tetragonal Ni4CoMn3 (No. 123), +3% biaxial strain parallel to (001), zero out-of-plane strain | TASK | magnetization M 1.98 μ_B/atom
monoclinic CuPt3Co3 (No. 8) | PBEsol | magnetization M 0.91 μ_B/atom
cubic GaFe4Co8Si3 (No. 221) | r2SCAN-L | magnetization M 1.42 μ_B/atom
trigonal CuMnLi14O9 (No. 143) | r²SCAN (remark: doubtful: the run may have ended in a false, metastable or unconverged electronic or spin state) | magnetization M 0.20 μ_B/atom
tetragonal CrCa2O3I (No. 129) | HSE06+D3(BJ) | magnetization M 0.43 μ_B/atom
cubic FeRuBa2O6 (No. 225) | r2SCAN+rVV10 | magnetization M 0.80 μ_B/atom
monoclinic Ni4Co3Hf2 (No. 12), (010) biaxial strain, ε = -2.4% | PBEsol | magnetization M 0.29 μ_B/atom
orthorhombic Ir5Cr (No. 65), UUD spin structure | PBEsol | magnetization M 0.00 μ_B/atom
Sc3Ag3VTe8 (R-3m), at 1.5 GPa | PBEsol | magnetization M 0.11 μ_B/atom
Mn2Pd3Al (P4mm), spins ferromagnetic | PBEsol | magnetization M 1.30 μ_B/atom
hexagonal Pt2Ni7 (No. 189) | r²SCAN | magnetization M 0.68 μ_B/atom
orthorhombic FeMnO2F2 (No. 26) | r²SCAN | magnetization M 0.17 μ_B/atom